- otherwise clean (110)-oriented In0.5Ga0.5As surface, reaction H* + H* → H2(g) (recombinative desorption) at two bonded surface atoms (Ga-H and As-H), periodic surface cell, 1.46 nm²: RPBE//r2SCAN+rVV10 (remark: not checked against measurements; one random arrangement of the alloy) energy change of reaction, final state = separated products -0.25 eV, ΔE(ads. products), pre-desorption reaction energy -0.20 eV, desorption energy of the gas-phase product -0.05 eV
- amorphous Ga-Zn-O with Ga:Zn = 5:1, O atom (neighbours Ga at 1.83 Å (which has 4 O), Ga at 1.87 Å (5 O), Zn at 2.07 Å (5 O)), no defects, quench #2, broadening = 1 eV, energy calibrated to expt. ZnO peak: LAK with a full core hole on r2SCAN geometries (remark: not checked against measurements; a learned potential made the glass) σ_peak (O K-edge absorption, 1st of 2 peaks) 1.07 Mb, oxygen K-edge photoabsorption cross section at peak 2 of 2 1.26 Mb